Calculated properties

Compound; Case; Functional; Remark; Principal ⁶⁹Ga hyperfine value (smallest in size) [MHz]; Principal ⁶⁹Ga hyperfine value (middle in size) [MHz]; Principal ⁶⁹Ga hyperfine value (largest in size) [MHz]
wurtzite GaN; vacancy–Mn defect pair (VGa–MnGa), charge -2, spin 3/2, about Cs symmetry, nucleus: Ga with 4 N at 1.94 to 1.95 Å, 3.2 Å from the atom with the most spin, mean of 2 alike, the lower in isotropic coupling's size of 2 such; DFT-HSE06; "may be spin-contaminated; the isotropic part lacks core polarization"; 12.9; 13.8; 16.2